First-principles data

crystal	space group	system	method	remark	result
SnGe3Si2N8	Pm, no. 6	ε_biax = +1.5% in the (001) plane, all other strains zero	PBE+D3(BJ)	-	hole effective mass (harmonic mean over directions) 1.815 m_e; energy relative to the unstrained structure 5.358 meV/atom; average of the two in-plane principal stresses (tension taken as positive) 4.505 GPa
ZrSi3O8	C2/m, no. 12	-	DFT (PBEsol)	-	hole effective mass (harmonic mean over directions) 1.563 m_e
half-Heusler ZrCoBi	-	-	DFT (PBEsol)	-	hole effective mass (harmonic mean over directions) 1.170 m_e
AlGa3N4	P3m1, no. 156	-2.25% [11-20] uniaxial strain	AM05	-	hole effective mass (harmonic mean over directions) 0.501 m_e; energy relative to the unstrained structure 5.325 meV/atom; σ_uniaxial (tensile > 0) -6.782 GPa
HfZr3O8	Amm2, no. 38	under uniaxial strain of +2.25% in the [010] direction, other dimensions fixed	DFT (PBE)	doubtful	hole effective mass (harmonic mean over directions) 1.472 m_e
SrAgPO4	Cmcm, no. 63	in the unit cell of CaAgPO4	DFT (PBEsol)	-	hole effective mass (harmonic mean over directions) 1.305 m_e
Ga6AlN7	C2/m	-	DFT (PBE)	doubtful	hole effective mass (harmonic mean over directions) 0.729 m_e
tetragonal ZrO2	-	pressure: 8 GPa	BLYP	doubtful	hole effective mass (harmonic mean over directions) 1.237 m_e
CsLuC2O6	C2/c, no. 15	-	DFT (PBEsol)	doubtful	hole effective mass (harmonic mean over directions) 2.595 m_e
GeSi5	Pm, no. 6	-	DFT (PBE)	-	hole effective mass (harmonic mean over directions) 0.200 m_e
cubic BaTiO3	Pm-3m	-	DFT (PBE)	doubtful	hole effective mass (harmonic mean over directions) 1.206 m_e
Ge2SeTe	-	sheet	DFT (LDA)	-	hole effective mass (harmonic mean over directions) 0.122 m_e
Mo4SSe5Te2	P3m1, no. 156	+0.8% equibiaxial strain in (0001)	PBE+D3(BJ)	doubtful: the gap is so narrow that the bands may be inverted	hole effective mass (harmonic mean over directions) 0.900 m_e
GeBi3SbS7	P3m1, no. 156	-	rev-vdW-DF2	-	hole effective mass (harmonic mean over directions) 0.430 m_e
HfZrGe2O8	Pmm2, no. 25	-	DFT (PBEsol)	doubtful	hole effective mass (harmonic mean over directions) 1.562 m_e
Mo3WS8	Imm2, no. 44	-	r2SCAN+rVV10	doubtful: two programs disagree under rev-vdW-DF2	hole effective mass (harmonic mean over directions) 0.728 m_e
LaScO3	P3m1, no. 156	-	DFT (PBE)	-	hole effective mass (harmonic mean over directions) 2.005 m_e
Ba4PdO6	R-3c, no. 167	ε_biax = +2.4% in the (10-10) plane, all other strains zero	DFT (PBE)	-	hole effective mass (harmonic mean over directions) 1.470 m_e; energy relative to the unstrained structure 9.549 meV/atom; average of the two in-plane principal stresses (tension taken as positive) 3.601 GPa
TiGeSi2N4O2	P1	-	GLLB-SC	-	hole effective mass (harmonic mean over directions) 3.421 m_e
polar orthorhombic HfO2	Pca2_1, no. 29	under uniaxial strain of +2% in the [100] direction, other dimensions fixed	DFT (PBEsol)	-	hole effective mass (harmonic mean over directions) 2.005 m_e; energy relative to the unstrained structure 4.918 meV/atom; σ_uniaxial (tensile > 0) 7.421 GPa
Cs3Rb2Br2I3	I4/mmm, no. 139	-	DFT (PBEsol)	-	hole effective mass (harmonic mean over directions) 1.082 m_e; polycrystalline shear modulus in the Voigt-Reuss-Hill approximation 5.15 GPa; modulus of elasticity (Hill average) 13.39 GPa; elastic tensor component C11 17.96 GPa; elastic tensor component C12 12.57 GPa
CaSO4	F-43m, no. 216	+1% [111] uniaxial strain	PBEsol+D3(BJ)	doubtful	hole effective mass (harmonic mean over directions) 3.528 m_e
K2CuBiBr6	Fm-3m, no. 225	pressure: 4 GPa	DFT (PBE)	-	hole effective mass (harmonic mean over directions) 0.328 m_e
B2Al5P2As5	R3m	-	PBE+D3	-	hole effective mass (harmonic mean over directions) 0.253 m_e